Simulation summary

Calculations on an O atom (bonded to 2 Si at 1.59 to 1.60 Å with an angle of 164°; 6.0 Å into the amorphous SiO2 from the interface) in a stack of SiO2 on (111)-oriented Si with PBEsol ΔSCF on HSE06 geometries (remark: atoms' shifts narrowly missed their lab check; one small model of the interface) yield an O 1s core-electron binding energy shift (ΔCEBE), with the a-SiO2 interior average set to zero of 0.03 eV, an O 1s BE shift due to initial-state effects, relative to the average BE inside the a-SiO2 layer of 0.02 eV and a final-state contribution to the O 1s core-level shift relative to the mean line inside the amorphous SiO2 of 0.01 eV.
Calculations on an O atom (neighbours Ga at 1.85 Å (which has 4 O), Zn at 1.87 Å (3 O), Zn at 1.95 Å (4 O); 3.82 Å from the defect) at an O vacancy holding one H (charge +1; as H on metal; the missing O was bonded to 2 In and 1 Zn; nearest metals In at 2.0 Å, In at 2.2 Å, Zn at 2.6 Å, Ga at 3.4 Å and Ga at 3.6 Å) in InGaZnO4 (amorphous) with HSE06 ΔSCF on r2SCAN geometries (remark: not checked against measurements; a learned potential made the glass; includes a lasting rearrangement of the glass; without the cell's charged background, about 0.2 eV higher per unit of positive charge) yield a core-electron binding energy shift ΔCEBE of O 1s from the O mean in the defect-free film of 0.68 eV.